DFT results

Within RPBE+D4, O solute at the Cu(111)∥BLG coincidence-lattice interface (1 solute per 0.66 nm², 12:13 surface-cell coincidence, twist 16.1°, graphene strain -1.5% and -1.5%) (remark: the same calculation in r2SCAN missed its lab check; an idealized interface, with no sites tried inside the graphene) is found to have a W<sub>sep</sub>(with solute) − W<sub>sep</sub>(clean) per solute atom (Rice-Wang, solute on the graphene fracture surface) of 2.51 eV. Within DFT-PBEsol, P segregated at the Σ5 (310)[001] symmetric tilt grain boundary in fcc Ir (0.94 nm² per solute atom) (remark: only its sign in r2SCAN was checked against measurements) is found to have a change in Griffith work of interfacial separation per solute atom (Rice-Wang, negative if embrittling), solute at the energetically preferred site on either fracture surface of -1.85 eV. hcp-Ru STGB (10-12)[1-210] with Si solute (0.69 nm² per solute atom) was studied in DFT-PBEsol (remark: only its sign in r2SCAN was checked against measurements), where its change in Griffith work of interfacial separation per solute atom (Rice-Wang, negative if embrittling), solute at the energetically preferred site on either fracture surface equals -0.58 eV. Within RPBE, the S_Al substitutional defect at the (101) symmetric [010]-tilt grain boundary in θ-CuAl<sub>2</sub> (0.92 nm² per solute atom) (remark: not checked against measurements; a lower structure of the clean boundary exists) is found to have a ΔW<sub>sep</sub> per solute atom (Rice-Wang), as-cleaved solute site, negative for embrittlement of -0.81 eV. Within RPBE, C in an interstitial site at the commensurate IrAl(110)/TaN(0001) interface, TaN in the WC-type structure with Ta termination (area per solute 1.14 nm², supercell with 9:16 surface cells, rotation angle 5.9°, in-plane strains in TaN of -0.4% and -4.2%) (remark: the same calculation in r2SCAN missed its lab check; an idealized interface, with no sites tried inside the TaN; the conductor would break within itself first) is found to have a Δ(2γ_int) per solute atom in the Rice-Wang model, solute on the IrAl fracture surface (negative = embrittling) of 0.67 eV. Within DFT-PBEsol, Ru at the Σ27 (115)[1-10] symmetric tilt grain boundary in fcc Cu (one solute atom per 1.00 nm²) (remark: only its sign in r2SCAN was checked against measurements) is found to have a change in Griffith work of interfacial separation per solute atom (Rice-Wang, negative if embrittling), solute at the energetically preferred site on either fracture surface of 0.21 eV. Within RPBE, the Σ5 (310)[001] symmetric tilt coincidence-site-lattice boundary in CsCl-type RhAl with Ti occupying the Al site (0.84 nm² per solute atom) (remark: not checked against measurements) is found to have a change in Griffith work of interfacial separation per solute atom (Rice-Wang, negative if embrittling), solute at the energetically preferred site on either fracture surface of -0.07 eV. Pb segregated at the Σ5 (210)[001] symmetric tilt grain boundary in fcc Al (0.89 nm² per solute atom) was studied in DFT-PBEsol (remark: only its sign in r2SCAN was checked against measurements), where its change in Griffith work of interfacial separation per solute atom (Rice-Wang, negative if embrittling), solute at the energetically preferred site on either fracture surface equals -0.91 eV. interfacial Mg in the Cu(111)/N-TiN(111) coincidence interface (N-terminated TiN) (area per solute 0.66 nm², supercell with 4:3 surface cells, rotation angle 30°, in-plane strains in TiN of -2.4% and -2.4%) was studied in DFT-PBEsol (remark: the same calculation in r2SCAN missed its lab check; an idealized interface, with no sites tried inside the TiN; the two sides sheared, so it depends on the coverage), where its ΔW<sub>sep</sub> per solute atom (Rice-Wang), solute on the Cu fracture surface, negative for embrittlement equals 0.39 eV. NiSi (MnP-type), (110) twin boundary, Ru on Si site (0.68 nm² per solute atom) was studied in DFT (r2SCAN) (remark: not checked against measurements; a lower, rearranged form isn't counted; the fracture surfaces are metastable), where its change in Griffith work of interfacial separation per solute atom (Rice-Wang, negative if embrittling), solute at the energetically preferred site on either fracture surface equals -0.81 eV, its change in ideal work of separation per area, solute in its most stable free-surface site on either side equals -0.19 J m⁻² and its surface segregation energy from a substitutional site in bulk NiSi, solute at its most stable site on either fracture surface (negative if bound) equals -2.01 eV. Within RPBE, C at the coincidence interface of Al(111) with Al2-terminated α-Al2O3(0001) (area per solute 0.83 nm², supercell with 3:1 surface cells, rotation angle 30°, in-plane strains in Al<sub>2</sub>O<sub>3</sub> of 2.8% and 2.8%) (remark: the same calculation in r2SCAN missed its lab check; an idealized interface, with no sites tried inside the Al2O3; the interface's composition is only metastable; a lower, rearranged form isn't counted; the fracture surfaces are metastable; the conductor would break within itself first) is found to have a ΔW<sub>sep</sub> per solute atom (Rice-Wang), solute on the Al fracture surface, negative for embrittlement of 0.33 eV. Within DFT-PBEsol, Cu at the Σ3 (112)[1-10] symmetric tilt grain boundary of bcc Mo (0.73 nm² per solute atom) (remark: only its sign in r2SCAN was checked against measurements) is found to have a change in Griffith work of interfacial separation per solute atom (Rice-Wang, negative if embrittling), solute at the energetically preferred site on either fracture surface of -0.81 eV. Within RPBE, Cl substituting for Ni at the coincidence interface of Pnma NiSi(010) with Ta-terminated WC-type TaN(0001) (one solute atom per 1.42 nm², matched at 5:19 surface cells, rotated by 7.4°, TaN strained by 3.5% and -3%) (remark: the same calculation in r2SCAN missed its lab check; an idealized interface, with no sites tried inside the TaN; the conductor would break within itself first) is found to have a Δ(2γ_int) per solute atom in the Rice-Wang model, solute on the NiSi fracture surface (negative = embrittling) of -3.76 eV. interstitial B at the tetragonal MoSi<sub>2</sub>(110)/Ti-terminated TiN(111) interface (area per solute 0.71 nm², supercell with 4:9 surface cells, rotation angle 0.1°, in-plane strains in TiN of 0.9% and 0.6%) was studied in RPBE (remark: the same calculation in r2SCAN missed its lab check; an idealized interface, with no sites tried inside the TiN; the conductor would break within itself first), where its Δ(2γ_int) per solute atom in the Rice-Wang model, solute on the MoSi<sub>2</sub> fracture surface (negative = embrittling) equals 0.00 eV. C in an interstitial site at the commensurate NiAl(110)/TaN(0001) interface, TaN in the WC-type structure with Ta termination (area per solute 1.51 nm², supercell with 13:20 surface cells, rotation angle 16.1°, in-plane strains in TaN of 1.5% and -0.6%) was studied in DFT-PBEsol (remark: the same calculation in r2SCAN missed its lab check; an idealized interface, with no sites tried inside the TaN; a lower, rearranged form isn't counted; the conductor would break within itself first), where its Δ(2γ_int) per solute atom in the Rice-Wang model, solute on the NiAl fracture surface (negative = embrittling) equals 1.04 eV. Within DFT-PBEsol, F segregant at the coincidence interface between Rh(111) and β-Si<sub>3</sub>N<sub>4</sub>(0001) (area per solute 1.56 nm², supercell with 25:3 surface cells, rotation angle 30°, in-plane strains in Si<sub>3</sub>N<sub>4</sub> of 2% and 2%) (remark: the same calculation in r2SCAN missed its lab check; an idealized interface, with no sites tried inside the Si3N4) is found to have a ΔW<sub>sep</sub> per solute atom (Rice-Wang), solute on the Rh fracture surface, negative for embrittlement of -0.81 eV. Within DFT-PBEsol, P substituting for Al at the metastable form of the coincidence interface of RuAl(110) with O-terminated α-quartz SiO2(0001) (one solute atom per 1.26 nm², matched at 10:6 surface cells, rotated by 0°, SiO2 strained by 1.1% and -1%) (remark: the same calculation in r2SCAN missed its lab check; an idealized interface, with no sites tried inside the SiO2; the partner has distorted; the clean interface may be only metastable; the interface was relaxed in a higher electronic state; the conductor would break within itself first; the fracture surfaces are metastable; the bare oxygen-rich face may have a lower form) is found to have a Δ(2γ_int) per solute atom in the Rice-Wang model, solute on the RuAl fracture surface (negative = embrittling) of -0.06 eV. Within DFT-PBEsol, the interfacial carbon interstitial in coincidence-matched CoSi<sub>2</sub>(111)/Ru(0001) with the CoSi<sub>2</sub> slab terminated by Si (area per solute 0.86 nm², surface cell ratio 7:13, relative rotation 5.2°, residual Ru strain 2% / 2%) (remark: the same calculation in r2SCAN missed its lab check; an idealized interface, with no sites tried inside the Ru; the conductor would break within itself first) is found to have a ΔW<sub>sep</sub> per solute atom (Rice-Wang), solute on the Ru fracture surface, negative for embrittlement of -0.47 eV. Within DFT-PBEsol, Zr segregant at the coincidence interface between Cu(111) and β-Si<sub>3</sub>N<sub>4</sub>(0001) (area per solute 0.50 nm², supercell with 9:1 surface cells, rotation angle 0°, in-plane strains in Si<sub>3</sub>N<sub>4</sub> of -0.3% and -0.3%) (remark: the same calculation in r2SCAN missed its lab check; an idealized interface, with no sites tried inside the Si3N4; the conductor would break within itself first; the fracture surfaces are metastable) is found to have a ΔW<sub>sep</sub> per solute atom (Rice-Wang), solute on the Cu fracture surface, negative for embrittlement of 0.76 eV. Within RPBE, Ti_Al at the Σ3 (112)[1-10] STGB in CsCl-type NiAl (0.80 nm² per solute atom) (remark: not checked against measurements) is found to have a change in Griffith work of interfacial separation per solute atom (Rice-Wang, negative if embrittling), solute at the energetically preferred site on either fracture surface of -0.04 eV. titanium at the coincidence-lattice interface of molybdenum (110) with the nitrogen-terminated (0001) face of WC-type TaN (area per solute 1.05 nm², supercell with 15:14 surface cells, rotation angle 0.4°, in-plane strains in TaN of 1.4% and -0.7%) was studied in DFT (r2SCAN) (remark: this method missed its lab check; an idealized interface, with no sites tried inside the TaN; the fracture surfaces are metastable), where its ΔW<sub>sep</sub> per solute atom (Rice-Wang), solute on the Mo fracture surface, negative for embrittlement equals 0.88 eV and its ΔW<sub>sep</sub> (solute on the Mo fracture surface) equals 0.13 J m⁻². interstitial B at the Σ5 (310)[001] symmetric tilt grain boundary in L12 Al3Sc (one solute atom per 1.06 nm²) was studied in DFT-PBEsol (remark: not checked against measurements), where its ΔW<sub>sep</sub> per solute atom (Rice-Wang), as-cleaved solute site, negative for embrittlement equals 0.43 eV. Within RPBE, C segregated to the coincidence interface between Cu(111) and Ru(0001) (area per solute 0.72 nm², surface cell ratio 13:12, relative rotation 16.1°, residual Ru strain -2.7% / -2.7%) (remark: the same calculation in r2SCAN missed its lab check; an idealized interface, with no sites tried inside the Ru; the conductor would break within itself first) is found to have a ΔW<sub>sep</sub> per solute atom (Rice-Wang), solute on the Ru fracture surface, negative for embrittlement of -0.33 eV. interfacial S in the Cu(111)/TaN(111) coincidence cell (rocksalt TaN terminated by Ta) (area per solute 0.72 nm², supercell with 13:9 surface cells, rotation angle 13.9°, in-plane strains in TaN of -2.3% and -2.3%) was studied in DFT (r2SCAN) (remark: this method missed its lab check; an idealized interface, with no sites tried inside the TaN; the partner has distorted; the conductor would break within itself first), where its ΔW<sub>sep</sub> per solute atom (Rice-Wang), solute on the Cu fracture surface, negative for embrittlement equals -1.13 eV and its ΔW<sub>sep</sub> (solute on the Cu fracture surface) equals -0.25 J m⁻². Within RPBE, Ti substituting for W at the (114)[1-10] symmetric tilt grain boundary in C11b WSi2 (one solute atom per 0.82 nm²) (remark: not checked against measurements) is found to have a change in Griffith work of interfacial separation per solute atom (Rice-Wang, negative if embrittling), solute at the energetically preferred site on either fracture surface of -0.27 eV. Within DFT-PBEsol, interfacial O in the Rh(111)/N-TiN(111) coincidence interface (N-terminated TiN) (area per solute 1.00 nm², supercell with 16:13 surface cells, rotation angle 13.9°, in-plane strains in TiN of -0.4% and -0.4%) (remark: the same calculation in r2SCAN missed its lab check; an idealized interface, with no sites tried inside the TiN) is found to have a ΔW<sub>sep</sub> per solute atom (Rice-Wang), solute on the Rh fracture surface, negative for embrittlement of -2.31 eV. Within DFT-PBEsol, antimony on Si sites in the tetragonal WSi<sub>2</sub>(110) / Ti-terminated TiN(111) coincidence interface (area per solute 0.71 nm², supercell with 4:9 surface cells, rotation angle 0.2°, in-plane strains in TiN of 1.2% and 0.4%) (remark: the same calculation in r2SCAN missed its lab check; an idealized interface, with no sites tried inside the TiN; the conductor would break within itself first) is found to have a Δ(2γ_int) per solute atom in the Rice-Wang model, solute on the WSi<sub>2</sub> fracture surface (negative = embrittling) of -2.00 eV. hydrogen incorporated interstitially at the coincidence phase boundary between (111)-oriented Al<sub>3</sub>Sc and N-terminated, (111)-oriented TiN (area per solute 0.87 nm², supercell with 1:4 surface cells, rotation angle 0°, in-plane strains in TiN of -3.4% and -3.4%) was studied in RPBE (remark: the same calculation in r2SCAN missed its lab check; an idealized interface, with no sites tried inside the TiN; the conductor would break within itself first), where its Δ(2γ_int) per solute atom in the Rice-Wang model, solute on the TiN fracture surface (negative = embrittling) equals -1.34 eV. Within DFT (r2SCAN), N_i at the Al<sub>3</sub>Sc(111)/Ti(0001) CSL interface (area per solute 0.87 nm², surface cell ratio 1:4, relative rotation 0°, residual Ti strain -1.6% / -1.6%) (remark: this method missed its lab check; an idealized interface, with no sites tried inside the Ti; a lower, rearranged form isn't counted; the conductor would break within itself first) is found to have a ΔW<sub>sep</sub> per solute atom (Rice-Wang), solute on the Ti fracture surface, negative for embrittlement of -0.61 eV and a ΔW<sub>sep</sub> (solute on the Ti fracture surface) of -0.11 J m⁻². As substituting for Si at the coincidence interface of Si-terminated CoSi2(111) with Si-terminated 3C-SiC(111) (one solute atom per 1.10 nm², matched at 9:13 surface cells, rotated by 13.9°, SiC strained by 1.5% and 1.5%) was studied in DFT-PBEsol (remark: the same calculation in r2SCAN missed its lab check; an idealized interface, with no sites tried inside the SiC), where its Δ(2γ_int) per solute atom in the Rice-Wang model, solute on the CoSi<sub>2</sub> fracture surface (negative = embrittling) equals -0.72 eV. the Ni_Mo substitutional defect at the (112) symmetric [1-10]-tilt grain boundary in C11b MoSi<sub>2</sub> (0.82 nm² per solute atom) was studied in DFT (r2SCAN) (remark: not checked against measurements), where its change in Griffith work of interfacial separation per solute atom (Rice-Wang, negative if embrittling), solute at the energetically preferred site on either fracture surface equals -1.69 eV, its change in ideal work of separation per area, solute in its most stable free-surface site on either side equals -0.33 J m⁻² and its surface segregation energy from a substitutional site in bulk MoSi<sub>2</sub>, solute at its most stable site on either fracture surface (negative if bound) equals -2.43 eV. Within RPBE, S substituting for Si at the coincidence interface of tetragonal MoSi2(110) with bcc Ta(110) (area per solute 1.06 nm², surface cell ratio 3:7, relative rotation 24.7°, residual Ta strain 1.4% / -3.1%) (remark: the same calculation in r2SCAN missed its lab check; an idealized interface, with no sites tried inside the Ta; the conductor would break within itself first) is found to have a ΔW<sub>sep</sub> per solute atom (Rice-Wang), solute on the Ta fracture surface, negative for embrittlement of -2.98 eV.